First-principles data

crystal  space group  functional  remark  result  measured
SnTi2O  Cmmm  LAK  -  N(E) within ~0.2 eV of EF 0.332 states/eV per atom; mean magnitude of the group velocity on the Fermi surface 4.024 10⁵ m/s  -
monoclinic Sr2PN  Cm, no. 8  SOGGA  -  N(E) within ~0.4 eV of EF 0.475 states/eV per atom  -
HgCd3Te4  I-42m  GGA-PBEsol  -  volume 34 Å^3/atom  -
Co2HfSi2  I4/mmm  r²SCAN  -  unit-cell edge length a 3.698 Å; c 9.554 Å; crystallographic density Dx 8.960 g/cm^3; ⟨dNN⟩ 2.347 Å; minimum first-shell distance around Si 2.218 Å; longest Si bond length in the first coordination shell 2.326 Å  -
cubic Pb2AlTaO6  Fm-3m, no. 225  WC  -  volume 12 Å^3/atom  -
cubic HgTe  F-43m, no. 216  r2SCANh  -  calculated electronic band gap 0.2 eV  band gap 0.0 eV (300 K)
tetragonal Cs2AuI  P4/mmm, no. 123  SevenNet-l3i5 (machine-learned potential)  without LO-TO splitting  top zone-centre optical mode 62 cm-1  -
hexagonal Fe3PbGe2  P-6m2, no. 187  GGA-PBEsol  -  volume 16 Å^3/atom  -
In2Al2PSb3  P3m1  PET-MAD-S 1.6 (machine-learned potential)  -  softest optical mode frequency at q = 0 (negative if unstable) 31.84 cm-1  -
RuAuZn2  P4/mmm  HSE  -  N(E) within ~0.2 eV of EF 0.269 states/eV per atom; mean magnitude of the group velocity on the Fermi surface 7.542 10⁵ m/s; GH 78.99 GPa; Young's modulus E in the Hill approximation 204.8 GPa; elastic constant C11 264.2 GPa; elastic constant C12 114.6 GPa  -
trigonal Ru2CuAl9  P-3m1, no. 164  r2SCAN-L  -  N(E) within ~0.4 eV of EF 0.348 states/eV per atom  -
tetragonal ZrRuAu2  P4/mmm, no. 123  PET-OMat-S (machine-learned potential)  without LO-TO splitting  top zone-centre optical mode 181 cm-1  -